Calculated properties

[r2SCAN+rVV10 on rescaled PBEsol geometries] Ta (tantalum) (space group Im-3m, cubic), (9 9 -2) surface plane, unreconstructed, vicinal to (110) (remark: not checked against measurements): E_vac − E_F = 4.58 eV
[RPBE] coherently strained Pd monolayer on Ru(0001) (remark: the added element's arrangement is assumed): E_vac − E_F = 4.85 eV
[rev-vdW-DF2] PdAl (space group P213), (110) surface, outer planes as cut: Al/Al/AlPd/Pd at depths of 0.0/0.4/1.1/1.8 Å (remark: not checked against measurements): E_vac − E_F = 4.29 eV
[PBEsol] Ir(111) with one in four surface atoms substituted by Cu (remark: the added element's arrangement is assumed): E_vac − E_F = 5.45 eV
[RPBE//rev-vdW-DF2] Rh₂Si (space group Pnma, orthorhombic), (011)-oriented surface, outer planes as cut: Rh2/Rh2/Si2/Si2 at depths of 0.0/0.9/1.1/2.1 Å, axes: 5.5 × 3.9 × 7.4 Å (remark: not checked against measurements): E_vac − E_F = 4.27 eV
[RPBE//rev-vdW-DF2] Ni₂Si (dinickel silicide) (space group Pnma, orthorhombic), (102)-oriented surface, outer planes as cut: Si/Si/Si/Si at depths of 0.0/0.1/0.2/0.3 Å, axes: 5.0 × 3.7 × 7.0 Å (remark: not checked against measurements): E_vac − E_F = 4.63 eV; vs observed: Ni2Si (Pnma): work function 4.94 eV
[r2SCAN+rVV10//rev-vdW-DF2] TiSi₂ (titanium disilicide) (space group Fddd, orthorhombic), (011)-oriented surface, outer planes as cut: Ti2/Si2/Si2/Ti2 at depths of 0.0/1.0/2.0/3.0 Å, axes: 4.8 × 8.3 × 8.5 Å (remark: not checked against measurements): E_vac − E_F = 3.07 eV; vs observed: TiSi2 (Fddd): work function 3.95 eV
[RPBE] Rh(111) with one in four surface atoms substituted by In (remark: the added element's arrangement is assumed): E_vac − E_F = 4.53 eV
[RPBE] Cu(100) with one in four surface atoms substituted by Ru (remark: the slab's magnetism may be an artefact; the added element's arrangement is assumed): E_vac − E_F = 4.58 eV
[r2SCAN] HfN (hafnium nitride) (space group Fm-3m, cubic), (110)-oriented surface, 16.0 Å slab, with a stepped cut in a cell of 4.52 × 6.40 Å (remark: r2SCAN probably overstates the clean faces' magnetism): E_vac − E_F = 2.59 eV; vs observed: HfN (Fm-3m): work function 3.7 eV
[optB88-vdW//rev-vdW-DF2] PtAl₂ (platinum dialuminide) (space group Fm-3m, cubic), (311)-oriented surface, outer planes as cut: Al/Pt/Al/Al at depths of 0.0/0.4/0.9/1.8 Å (remark: not checked against measurements; the surface reconstructs far from this termination): E_vac − E_F = 4.47 eV
[optB88-vdW//rev-vdW-DF2] NiSi (nickel monosilicide) (space group Pnma, orthorhombic), (102)-oriented surface, outer planes as cut: Ni/Si/Ni/Ni at depths of 0.0/0.1/0.6/1.3 Å, axes: 5.2 × 3.4 × 5.6 Å (remark: not checked against measurements): E_vac − E_F = 4.64 eV; vs observed: NiSi (Pnma): work function 4.82 eV
[RPBE//rev-vdW-DF2] CuAl (space group C2/m, monoclinic), (001)-oriented surface, outer planes as cut: Al/Al/Cu2/AlCu at depths of 0.0/0.2/1.5/2.8 Å, axes: 12.1 × 4.1 × 6.9 Å (remark: not checked against measurements): E_vac − E_F = 4.04 eV
[optB88-vdW//rev-vdW-DF2] Mo₃Al (space group Pm-3n, cubic), (100)-oriented surface, outer planes as cut: AlMo2/Mo/AlMo2/Mo at depths of 0.0/1.2/2.5/3.7 Å (remark: not checked against measurements): E_vac − E_F = 4.82 eV
[rev-vdW-DF2] RhSi (rhodium silicide) (space group Pnma, orthorhombic), (100)-oriented surface, outer planes as cut: Si/Rh2/Si/Si at depths of 0.0/1.0/2.1/2.8 Å, axes: 5.6 × 3.1 × 6.4 Å (remark: not checked against measurements): E_vac − E_F = 5.01 eV
[rev-vdW-DF2] MoSi2 (space group I4/mmm), (112) surface, outer planes as cut: Si/Si/Mo/Si at depths of 0.0/0.7/1.3/2.0 Å, axes: 3.2 × 3.2 × 7.9 Å (remark: not checked against measurements): E_vac − E_F = 4.63 eV; vs observed: MoSi2 (I4/mmm): work function 4.5 eV (approximate mid-value of reported values)
[r2SCAN+rVV10//rev-vdW-DF2] Al₃Ti (titanium trialuminide) (space group I4/mmm, tetragonal), (211)-oriented surface, outer planes as cut: Al/Al/Al/Ti at depths of 0.0/0.4/0.8/1.3 Å, axes: 3.8 × 3.8 × 8.6 Å (remark: not checked against measurements): E_vac − E_F = 4.33 eV
[optB88-vdW//rev-vdW-DF2] CoSi₂ (cobalt disilicide) (space group Fm-3m, cubic), (211)-oriented surface (remark: not checked against measurements): E_vac − E_F = 5.02 eV; vs observed: CoSi2 (Fm-3m): work function 4.62 eV (polycrystal)
[r2SCAN+rVV10 on rescaled PBEsol geometries] Mo (molybdenum) (space group Im-3m, cubic), (750)-oriented surface, unreconstructed, vicinal to (110) (remark: not checked against measurements): E_vac − E_F = 4.45 eV; vs observed: Mo (Im-3m): work function 4.5 eV (polycrystal, Kelvin probe)
[PBEsol] WSi₂ (tungsten disilicide), (2 1 -3) surface plane, C11b structure, unreconstructed, vicinal to (110) (remark: not checked against measurements): E_vac − E_F = 4.35 eV
[LDA on rescaled PBEsol geometries] TiN (titanium nitride) (space group Fm-3m, cubic), (332)-oriented surface, unreconstructed, vicinal to N-ended (111), lowest-energy edge termination in PBEsol at midway chemical potentials, whose least coordinated atom is N with 3 neighbours, with 0.67 fewer N atoms per period than the crystal and its terraces would have (remark: not checked against measurements): E_vac − E_F = 5.89 eV; vs observed: TiN (Fm-3m): work function 3.74 eV
[RPBE on rescaled PBEsol geometries] NiSi₂ (nickel disilicide), (112)-oriented surface, fluorite structure, unreconstructed, terrace ending in a whole Si-Ni-Si layer, vicinal to (111), third lowest-energy edge termination in PBEsol at midway chemical potentials, whose least coordinated atom is Ni with 4 neighbours, with 1 fewer Si atom per period than the crystal and its terraces would have (remark: not checked against measurements): E_vac − E_F = 4.35 eV
[RPBE//rev-vdW-DF2] ZrSi₂ (zirconium disilicide) (space group Cmcm, orthorhombic), (011)-oriented surface, outer planes as cut: Si2/Zr/Si/Si at depths of 0.0/0.5/0.7/1.1 Å, axes: 3.7 × 14.8 × 3.7 Å (remark: not checked against measurements; the surface reconstructs far from this termination): E_vac − E_F = 4.31 eV; vs observed: ZrSi2 (Cmcm): work function 3.8 eV (298 K)
[RPBE] bare RuAl(110): E_vac − E_F = 4.59 eV